At the PET-MAD-S 1.6 (machine-learned potential) level, Lu4CSeS (Imma) shows a lowest optical phonon at the zone centre (negative if imaginary) of 72.92 cm⁻¹.

According to DFT-PBEsol, AlNbO4 (P21212) (+1% biaxial strain in the (100) plane, other dimensions held) has a lowest optical phonon at the zone centre (negative if imaginary) of 124.2 cm⁻¹, a mean electronic relative permittivity of 5.533 and a long-wavelength refractive index (mean over directions) of 2.352.

At the PET-OMat-S (machine-learned potential) level, InN₈ScY₆ (P2/m, no. 10) shows a lowest optical phonon at the zone centre (negative if imaginary) of 89.85 cm⁻¹.

At the SevenNet-l3i5 (machine-learned potential) level, LiO₆RuY₂ (C2/m, no. 12) shows a lowest optical phonon at the zone centre (negative if imaginary) of -44.03 cm⁻¹.

According to PET-OMAD-S (machine-learned potential), GaB4AsSb4 (R3m) has a lowest optical phonon at the zone centre (negative if imaginary) of 51.19 cm⁻¹.

At the MACE-MPA-0 (machine-learned potential) level, C₂GaMn₄Zn (P6̄m2, no. 187) shows a lowest optical phonon at the zone centre (negative if imaginary) of 75.44 cm⁻¹.

According to PET-OMat-S (machine-learned potential), Fe₂SnZr (Fm3̄m, no. 225) has a lowest optical phonon at the zone centre (negative if imaginary) of 196.1 cm⁻¹.

At the SevenNet-0 (machine-learned potential) level, AgGaTe₄Zn₂ (I4̄2m, no. 121) shows a lowest optical phonon at the zone centre (negative if imaginary) of 39.59 cm⁻¹.

At the MACE-MPA-0 (machine-learned potential) level, CaO₃Zn₂ (I4̄m2, no. 119) shows a lowest optical phonon at the zone centre (negative if imaginary) of 111.4 cm⁻¹.

At the DFT-PBEsol level, LiPdPtZn (I4/mmm, no. 139) shows a lowest optical phonon at the zone centre (negative if imaginary) of 91.40 cm⁻¹.

At the DFT-HSE06 level, Au₂Lu (P6/mmm, no. 191) (+3.6% strain along [0001], no Poisson relaxation) shows a lowest optical phonon at the zone centre (negative if imaginary) of 43.05 cm⁻¹.

According to PET-MAD-S 1.6+D3(BJ) (machine-learned potential), AsCl₃ (R3̄, no. 148) has a lowest optical phonon at the zone centre (negative if imaginary) of 32.54 cm⁻¹.

At the PET-OMat-S (machine-learned potential) level, GaInSe₂Te₂Zn (C2, no. 5) shows a lowest optical phonon at the zone centre (negative if imaginary) of 54.34 cm⁻¹.

According to r²SCAN+D3(BJ), oxammite (C₂H₁₀N₂O₅) (external pressure of 2 GPa) has a lowest optical phonon at the zone centre (negative if imaginary) of 67.74 cm⁻¹.

According to DFT-HSE06, AsCdGePSn (P1, no. 1) has a lowest optical phonon at the zone centre (negative if imaginary) of 42.15 cm⁻¹.

According to PET-MAD-S 1.6 (machine-learned potential), Al₈Mo₃Ti (Pm, no. 6) has a lowest optical phonon at the zone centre (negative if imaginary) of 39.40 cm⁻¹.

According to SevenNet-0 (machine-learned potential), C₅OTi₆ (C2/m, no. 12) has a lowest optical phonon at the zone centre (negative if imaginary) of 154.9 cm⁻¹.

According to PET-OMat-S (machine-learned potential), Ag₂Au₈NbV (P4/mmm, no. 123) has a lowest optical phonon at the zone centre (negative if imaginary) of 18.46 cm⁻¹.

According to rev-vdW-DF2, Zr2GeAsTe2 (P-4m2) has a lowest optical phonon at the zone centre (negative if imaginary) of 95.96 cm⁻¹, a reflectance at 589 nm of 51.81 %, a refractive index at 589 nm of 4.147, an extinction coefficient at 589 nm of 2.817, a refractive index at 193 nm of 1.210 and an extinction coefficient at 193 nm of 2.387.

According to DFT-PBEsol, Mg3HgSSe3 (Pm) has a lowest optical phonon at the zone centre (negative if imaginary) of 27.14 cm⁻¹, an onset of strong absorption (10 per μm) of 2.434 eV, a reflectance at 589 nm of 22.36 %, a refractive index at 589 nm of 2.758, an extinction coefficient at 589 nm of 0.292 and a refractive index at 193 nm of 2.098.

According to DFT-PBEsol, BaFScSn (P4/nmm, no. 129) has a lowest optical phonon at the zone centre (negative if imaginary) of 55.85 cm⁻¹.

At the DFT-PBEsol level, CdSiAsN (I212121) shows a lowest optical phonon at the zone centre (negative if imaginary) of -44.94 cm⁻¹.

At the DFT-PBEsol level, Ge₂Ni₄Si₂Zr₃ (Immm, no. 71) shows a lowest optical phonon at the zone centre (negative if imaginary) of 102.0 cm⁻¹.

At the DFT (LDA) level, ordered In₀.₅Ga₀.₅As (P3m1, no. 156) shows a lowest optical phonon at the zone centre (negative if imaginary) of 45.31 cm⁻¹.

At the PET-MAD-S 1.6 (machine-learned potential) level, Ga₂N₄ScY (I4̄m2, no. 119) shows a lowest optical phonon at the zone centre (negative if imaginary) of -221.2 cm⁻¹.

At the DFT-PBEsol level, Cu₂O₆SnZn₃ (P31m, no. 157) shows a lowest optical phonon at the zone centre (negative if imaginary) of -35.44 cm⁻¹.

At the DFT-PBEsol level, Rb₃SbTe₄ (I4̄3m, no. 217) shows a lowest optical phonon at the zone centre (negative if imaginary) of 26.50 cm⁻¹.

According to MACE-MPA-0 (machine-learned potential), Au₃Co (I4/mmm, no. 139) (remark: not the ground state) has a lowest optical phonon at the zone centre (negative if imaginary) of 77.55 cm⁻¹.

According to PET-MAD-S 1.6 (machine-learned potential), HfTiZn4Al6 (I-42m) has a lowest optical phonon at the zone centre (negative if imaginary) of 80.90 cm⁻¹.

According to DFT-r2SCAN, Ag₂FeO₆Se₂ (R3̄m, no. 166) (remark: not the ground state) has a lowest optical phonon at the zone centre (negative if imaginary) of -79.47 cm⁻¹.

According to DFT-r2SCAN, Ni4Au3 (I4/mmm) (remark: doubtful) has a lowest optical phonon at the zone centre (negative if imaginary) of 46.74 cm⁻¹.

At the PET-OMAD-S (machine-learned potential) level, La₄SnTe₄ (C2/m, no. 12) shows a lowest optical phonon at the zone centre (negative if imaginary) of 40.54 cm⁻¹.